Calculations on an antipolar Pbca HfO<sub>2</sub> (100) slab in vacuum (6 cation layers) (indexed with a = 10.0 Å, b = 5.2 Å, c = 5.0 Å, clean slab biaxially strained by +3%) with one-shot HSE06 on r2SCAN+rVV10 orbitals and geometries (remark: not checked against measurements; it may have no barrier to the lower form; only metastable; the k-mesh can miss a band edge) yield a VBM depth below the mean vacuum level of the two faces of 8.19 eV, a mean electron affinity of the two faces of 2.86 eV and a theoretical band gap (counting any surface states) of 5.3 eV.